Computed values

formula; space group; case; theory; remark; result; observed
magnesium germanium nitride; P3m1; -; RPBE; -; volume per atom 12.9 Å3/atom; -
InGa₂Al₃N₆; Cm; at 8 GPa; PBE; -; volume per atom 11.3 Å3/atom; -
Hf₅CN₄; R3̄m; +3% biaxial strain parallel to (0001); MACE-MPA-0 (machine-learned potential); -; "strain energy per atom 30.88 meV/atom; average in-plane stress (σ_xx + σ_yy)/2 (tensile > 0) 13.43 GPa"; -
FeCuMn₄O₈; F4̄3m; -; PBEsol; not the ground state; volume per atom 9.6 Å3/atom; -
InWO₂; R3̄m; -; PBEsol; -; density of states within about 0.2 eV of the Fermi energy 0.387 states/eV per atom; -
NaPb₃; P4/mmm; -0.75% biaxial strain parallel to (110); r2SCAN; -; average in-plane stress (σ_xx + σ_yy)/2 (tensile > 0) -0.179 GPa; -
NaNbO3; R3m; -; GW (G0W0 from PBE); -; computed band gap 3.98 eV; NaNbO3 (Pbcm): band gap = 3.4 eV (photoconductivity)
Ga₂Al₂GeO₈; C2/m; -0.5% uniaxial strain parallel to [010]; PBEsol; -; "directionally averaged hole effective mass (harmonic mean) 2.807 m0; strain energy per atom 0.286 meV/atom; uniaxial stress σ (positive in tension) -1.604 GPa"; -